Computed values

formula  space group  functional  frequency of the highest optical mode at q = 0 neglecting LO–TO splitting [cm⁻¹]  min. optical phonon freq. [cm⁻¹]  ν(Sc) for oscillation in unison with its own images [cm⁻¹]
tetragonal ScSi4Th5  P4/m  r2SCAN  324  66  152